Computed values

KFe2GeN (Cmcm), (021) surface by r²SCAN → surface formation energy 0.8 J m⁻²
Na$_3$BeAlSi$_2$O$_8$ (101) surface (P2$_1$2$_1$2, No. 18) by r²SCAN → surface formation energy 1.2 J m⁻²
C$_4$N$_4$S$_3$ (100) surface (Pbcn, No. 60) by r²SCAN+rVV10 → surface formation energy 0.1 J m⁻²
cubic antiperovskite Sr$_3$PN (110) surface by r²SCAN+rVV10 (remark: may be polar) → surface formation energy 1.4 J m⁻²
V$_4$GaC$_2$ (0001) surface (P6$_3$/mmc, No. 194) by r²SCAN → surface formation energy 2.6 J m⁻²
NaCuS2 (P21/c), (10-2) surface by r²SCAN+rVV10 → surface formation energy 0.4 J m⁻²
Cu$_4$MnSe$_4$ (112) surface (I$\bar{4}$2m, No. 121) by r²SCAN → surface formation energy 0.4 J m⁻²
Ta$_5$Ga$_3$ (110) surface (I4/mcm, No. 140) by r²SCAN → surface formation energy 2.5 J m⁻²
Al$_4$TiO$_8$ (20$\bar{1}$) surface (C2/m, No. 12) by r²SCAN → surface formation energy 1.1 J m⁻²
Be2Si2As3P (C2), (110) surface by r²SCAN → surface formation energy 1.1 J m⁻²
diselenium diiodide (011) surface (Aea2, No. 41) by r²SCAN+rVV10 → surface formation energy 0.2 J m⁻²
HfWO$_4$ (201) surface (C2/m, No. 12) by r²SCAN (remark: perhaps lowered by a distortion) → surface formation energy 1.6 J m⁻²
Mn$_2$Fe$_5$Al (100) surface (I4/mmm, No. 139) by r²SCAN → surface formation energy 2.1 J m⁻²
Fe$_2$Cd (311) surface (Fd$\bar{3}$m, No. 227) by r²SCAN → surface formation energy 1.5 J m⁻²
CuV2O6 (P-1), (100) surface by r²SCAN → surface formation energy 0.5 J m⁻²
Ti$_5$Si$_4$ (101) surface (P4$_1$2$_1$2, No. 92) by r²SCAN → surface formation energy 2.1 J m⁻²